DFT results

[PBEsol ΔSCF on r2SCAN+rVV10 geometries] clean Al(111) surface, O atom (bonded to H and C, and to Al of the surface) of intact adsorbed HCOOH, surface concentration Γ = 0.91 nm⁻² (remark: not checked against measurements): O 1s BE shift (adsorbate-free surface WF added, ref. O bound to H and C in HCOOH gas) = -3.30 eV
[HSE06 ΔSCF on r2SCAN geometries] m-O2Zr, Sc–Mg complex (Sc_Zr–Mg_Zr), charge -1, atom: O with 1 O at 1.49 Å, 1 Mg at 2.05 Å and 1 Zr at 2.23 Å, 2.0 Å from the defect (remark: such values missed their lab check): O 1s core-level shift relative to the same site in the perfect crystal = 2.13 eV, O 1s core-level shift with respect to the site-averaged pristine bulk value = 1.88 eV
[PBEsol ΔSCF on r2SCAN geometries] tetragonal SrTiO3 (I4/mcm), Nb on Ti's site, charge +1, atom: O with 1 Nb at 1.96 Å, 1 Ti at 2.01 Å and 4 Sr at 2.67 to 2.94 Å, 2.0 Å from the defect (remark: such values missed their lab check): O 1s core-level shift relative to the same site in the perfect crystal = 0.29 eV, O 1s core-level shift with respect to the site-averaged pristine bulk value = 0.29 eV
[HSE06 ΔSCF on r2SCAN geometries] ceria (CeO2) (Fm-3m), Sc on Ce's site next to a vacancy of O, charge +1, atom: O with 1 Sc at 2.25 Å and 3 Ce at 2.26 to 2.50 Å, 2.3 Å from the defect (remark: such values missed their lab check): O 1s XPS chemical shift relative to the defect-free host = -0.09 eV
[HSE06 ΔSCF on r2SCAN geometries] amorphous In-Ga oxide (In:Ga = 1:5), O atom (of a hydroxyl; neighbours Ga at 1.97 Å (which has 5 O), Ga at 2.09 Å (5 O), Ga at 2.25 Å (5 O); H at 0.964 Å; 0.96 Å from the defect) at interstitial H (charge -1; as a hydroxyl; nearest metals Ga at 2.6 Å, Ga at 2.6 Å, Ga at 2.8 Å, Ga at 2.8 Å and In at 3.0 Å) (remark: a learned potential made the glass; the structure isn't a minimum in HSE06; metals trap two of the electrons, and in HSE06 such forms are almost never as stable as charge +1; includes a lasting rearrangement of the glass; without the cell's charged background, about 0.2 eV higher per unit of positive charge): O 1s binding energy relative to the average for oxygen in the defect-free film = 1.52 eV
[HSE06 ΔSCF] a-HfO2-coated a-InGa3Zn2O8, O atom (bonded to 1 H at 0.96 Å and 2 Ga at 1.86 to 1.99 Å; bonded to the added H; 3.7 Å into the amorphous InGa3Zn2O8 from the interface) at an O vacancy with added H (charge +3; 4.2 Å into the amorphous InGa3Zn2O8 from the interface) in a stack (remark: atoms' shifts narrowly missed their lab check; one small model of the interface; includes a wider rearrangement of the stack; atoms move off their sites; the passivant doesn't stay bonded at the defect): O 1s CLS vs. the same atom with the defect absent = 2.77 eV
[HSE06 ΔSCF on r2SCAN geometries] amorphous indium gallium zinc oxide with an atomic ratio of In:Ga:Zn = 5:1:6, O atom (neighbours Zn at 1.91 Å (which has 3 O), Ga at 2.00 Å (5 O), In at 2.20 Å (7 O), In at 2.55 Å (5 O); 2.71 Å from the defect) at an O vacancy with one H 2.5 Å away (charge -1; as H on metal; the missing O was bonded to 3 In; the metals nearest to the vacant site are In at 1.9 Å, In at 2.2 Å, In at 2.4 Å, In at 2.5 Å and Ga at 3.6 Å) (remark: not checked against measurements; a learned potential made the glass; it may ionize in a larger cell; metals trap two of the electrons, and in HSE06 such forms are almost never as stable as charge +1; includes a lasting rearrangement of the glass; without the cell's charged background, about 0.2 eV higher per unit of positive charge): O 1s binding energy relative to the average for oxygen in the defect-free film = 0.09 eV
[HSE06 ΔSCF on r2SCAN geometries] amorphous indium gallium zinc oxide with an atomic ratio of In:Ga:Zn = 1:3:2, random atom, pristine structure (remark: not checked against measurements; a learned potential made the glass): O 1s core-level shift (CLS) from the mean O 1s binding energy of the defect-free film, averaged over the 4 sites with 1 Ga and 2 Zn nearest neighbours = -0.32 eV, O 1s core-level shift (CLS) from the mean O 1s binding energy of the defect-free film, averaged over the 3 sites with 1 Ga and 3 Zn nearest neighbours = -0.25 eV, O 1s core-level shift (CLS) from the mean O 1s binding energy of the defect-free film, averaged over the 4 sites with 2 In and 1 Ga nearest neighbours = -0.50 eV, O 1s core-level shift (CLS) from the mean O 1s binding energy of the defect-free film, averaged over the 7 sites with 1 In and 2 Ga nearest neighbours = 0.13 eV, O 1s XPS binding-energy shift from the element's average in the defect-free film (mean over the 5 sites with a bonding environment of 1 In, 1 Ga and 1 Zn) = -0.38 eV, O 1s core-level shift (CLS) from the mean O 1s binding energy of the defect-free film, averaged over the 3 sites with 1 In and 3 Zn nearest neighbours = -0.41 eV
[HSE06 ΔSCF on r2SCAN+rVV10 geometries] hydroxylated hexagonal La2O3(0001) (10.0 OH/nm²), surface O atom (bonded to 3 La, and to In of the adsorbate; 0.8 Å below the adsorbate-free surface's top heavy atom) beside the adsorbed product of the step O-H* + InMe3 → O-InMe2* + CH4, surface concentration Γ = 0.83 nm⁻² (remark: its lab check passed, but had no case like this; one of several forms of this termination; the surface is metastable, as it has a lower form; the substrate's O line converged slowly; the product may have lower forms; a little less sure, as it converged slowly): O 1s core-level shift with respect to the substrate line = 0.60 eV
[r2SCAN ΔSCF] amorphous In-Ga-Zn oxide (In:Ga:Zn = 2:3:1), O atom (neighbours Ga at 1.83 Å (which has 4 O), Ga at 1.87 Å (4 O), In at 2.20 Å (6 O); 3.54 Å from the defect) at interstitial H (charge -1; as H on metal; nearest metals Zn at 1.6 Å, Zn at 1.8 Å, In at 2.6 Å, Ga at 3.1 Å and Ga at 3.4 Å) (remark: not checked against measurements; a learned potential made the glass; usually not the lowest form at this charge; includes a lasting rearrangement of the glass; without the cell's charged background, about 0.2 eV higher per unit of positive charge): O 1s binding energy relative to the average for oxygen in the defect-free film = 0.38 eV
[r2SCAN ΔSCF on r2SCAN+rVV10 geometries] clean Mo(110) surface, O atom (bonded to C, and to 2 Mo of the surface; one of 2 alike) of intact adsorbed Co(CO)3(NO), surface concentration Γ = 0.89 nm⁻² (remark: not checked against measurements): BE(O 1s) + Φ(adsorbate-free surface) − BE(O 1s, O bonded to C in Co(CO)3(NO) gas) = -4.14 eV, O 1s BE shift, initial-state part (adsorbate-free surface WF added, reference: O bonded to C in gas-phase Co(CO)3(NO)) = -0.74 eV, electronic relaxation part of the work-function-corrected oxygen 1s XPS shift vs. O attached to C in Co(CO)3(NO) vapour (Φ of the adsorbate-free surface added) = -3.40 eV
[r2SCAN ΔSCF on HSE06 geometries] a-Al2O3-coated a-InGaZn4O7, O atom (bonded to 3 Al at 1.73 to 1.82 Å; 3.3 Å from the defect's centre; 4.1 Å into the amorphous Al2O3 from the interface) at an O vacancy with 2 N in place of 2 O beside it (charge +5; spin moment 1 μB; 0.9 Å into the amorphous Al2O3 from the interface) in a stack (remark: atoms' shifts narrowly missed their lab check; one small model of the interface; the mean of any spin-split line; includes a wider rearrangement of the stack; atoms move off their sites): ΔE_B(O 1s) referenced to the average line position inside the a-Al2O3 layer without the defect = 1.61 eV